DFT results

Calculations on ScNiGa₅ (#123) with GGA-PBEsol yield a mean density of states in a window of roughly ±0.2 eV centred on EF of 0.355 states/eV per atom, an isotropic shear modulus μ (Hill approximation) of 48.54 GPa, a VRH-averaged elastic modulus E of 124.8 GPa, a C11 of 189.3 GPa, a C12 of 31.09 GPa and a C13 of 64.79 GPa.
Calculations on silicon monosulfide (SiS) (#12) with HSE yield a computed bandgap energy of 0.89 eV.
With r2SCAN+D3(BJ), we obtain for In4Ga2Se5S (P3m1) (at 6 GPa) (remark: doubtful) an electron band mass of 0.13 m0.
With r²SCAN, we obtain for MgLa₂FeO₆ (#148) a formation energy from the elements of -3.02 eV/atom.
Calculations on C4H4N8O2 (P21/c) (+1.2% uniaxial strain along [001]) with r2SCAN+D3(BJ) (remark: doubtful) yield a hole effective mass mh* harmonically averaged over directions of 3.212 m0.
Calculations on CoNi₄ (#71) with PET-OMat-S (machine-learned potential) yield a lowest zone-centre optic mode frequency (negative when imaginary) of 127.4 1/cm.
Calculations on B2Al5P7 (R3m) (at 2 GPa) with HSE yield a computed minimum direct band gap of 2.056 eV.
With HSE12s, we obtain for HfZrVSe₆ (#146) a computed bandgap energy of 0.00 eV.